At the RPBE level, the silicon vacancy defect at the (10-11)-oriented surface of Fe2P-type Pd2Si terminated by palladium atoms (ideal cut, lowest-energy termination) (remark: the same calculation in r2SCAN missed its lab check on pure metals' adatoms; a lower path may exist; a lower form of the defect may exist; the crystal distorts easily, so it may depend on the cell) shows an E_m (∥ [010]) of 1.35 eV, a diffusion activation energy parallel to [010], including the defect formation energy, for the stoichiometric crystal at 300 °C of 1.70 eV, an E_m (⊥ [010]) of 1.43 eV and an E_f + E_m, diffusion ⊥ [010], stoichiometric, 300 °C of 1.78 eV.